First-principles data

According to DFT-PBEsol, Ir_5/β-Mo2N(001) (bare surface) (remark: the same calculation in r2SCAN+rVV10 missed its lab check; reactions weren't searched for, so a lower one may exist) has an energy of a surface-bond-breaking form relative to the ground-state intact form of -1.61 eV. At the RPBE//rev-vdW-DF2 level, the reaction RuCp2(g) + Al(CH3)3(g) + 1.265 H2(g) → RuAl(s) + 37/17 CpH(g) + 36/17 CH4(g) (remark: this method missed its lab check, putting depositions too far uphill) shows a reaction energy (electronic) of -2.22 eV, a ΔG at 200 °C with each gas at 1 bar of -2.60 eV, a ΔG at 300 °C with each gas at 1 bar of -2.72 eV and a ΔG at 400 °C with each gas at 1 bar of -2.82 eV. At the HSE06-D3//r2SCAN+rVV10 level, Hf(NEtMe)4 adsorbed on amorphous Si3N4 with 4.3 NH2 and 4.3 NH per nm² (molecular adsorption, coverage 0.43 nm⁻²) (remark: not checked against measurements; partly dissociated, with a bond stretched by over 18%; one small patch, and a learned potential made the glass; the surface is metastable, as it has a lower form; a bond of the surface opens) shows an adsorption energy (negative if bound) of -1.41 eV. According to RPBE, Ta2AlC MAX phase (P6_3/mmc) (remark: not checked against measurements) has a ballistic-limit conductance per cross-sectional area, current crossing the (0001) plane of 0.254 ×10¹⁵ S/m², a ballistic-limit conductance per cross-sectional area, current crossing the (10-10) plane of 0.644 ×10¹⁵ S/m², a ballistic-limit conductance per cross-sectional area, current crossing the (11-20) plane of 0.655 ×10¹⁵ S/m², a ballistic-limit conductance per cross-sectional area, current crossing the (10-11) plane of 0.636 ×10¹⁵ S/m² and a ballistic conductance per area, mean over all planes of 0.547 ×10¹⁵ S/m².